compound & space group & case & theory & remark & result \\
\hline
InGa5P6 & R3 & neutral P vacancy (site 1 of 4), 24-atom cell & r2SCAN meta-GGA & - & average nearest-neighbor outward relaxation at the defect site -0.168 Å; largest host-atom relaxation distance 0.834 Å \\
intermetallic LaAg₄Sn & #216 & neutral V_La, 24-atom simulation cell & r2SCAN meta-GGA & - & average nearest-neighbor outward relaxation at the defect site -0.085 Å; largest host-atom relaxation distance 0.176 Å \\
PtNi5Ga2 & I4/mmm & neutral Ni vacancy (next to 4 Ga and 8 Ni), 32-atom cell & r2SCAN meta-GGA & - & average nearest-neighbor outward relaxation at the defect site -0.004 Å; largest host-atom relaxation distance 0.034 Å \\
VPO4F & C2/c & neutral P vacancy, 28-atom cell & r2SCAN meta-GGA & - & average nearest-neighbor outward relaxation at the defect site 0.163 Å; largest host-atom relaxation distance 0.246 Å \\
Mn2Sb2O7 & Fd-3m & neutral Mn vacancy, 44-atom cell & DFT (PBEsol) & not the ground state & average nearest-neighbor outward relaxation at the defect site 0.544 Å; largest host-atom relaxation distance 0.557 Å \\
GeSi₄C₂ & #8 & neutral V_Si (site 6 of 8), 42-atom simulation cell & r2SCAN meta-GGA & doubtful: the result may have an error that comes from the set-up or the analysis & average nearest-neighbor outward relaxation at the defect site 0.180 Å \\
K₂As₃ (potassium arsenide) & #69 & neutral V_K (8-fold site), 30-atom simulation cell & r2SCAN meta-GGA & - & average nearest-neighbor outward relaxation at the defect site 0.033 Å; largest host-atom relaxation distance 0.198 Å \\
CaLa2InO & P4/mmm & neutral Ca-on-La antisite, 30-atom cell & r2SCAN meta-GGA & - & average nearest-neighbor outward relaxation at the defect site -0.097 Å; largest host-atom relaxation distance 0.097 Å \\